crystal, case, functional, remark, quadrupole coupling C_Q of ¹⁷O [MHz]
low-density non-crystalline InGaZnO4 (mass density 4.75 g/cm³), "O atom (bonded to 2 In and 1 Zn; 3.59 Å from the defect) at interstitial H (charge -1; as a hydroxyl; nearest metals In at 2.5 Å, Zn at 2.5 Å, In at 2.8 Å, Ga at 2.9 Å and In at 3.0 Å)", HSE06 on r2SCAN geometries, "such values missed their lab check; a learned potential made the glass; metals trap two of the electrons, and in HSE06 such forms are almost never as stable as charge +1", 5.81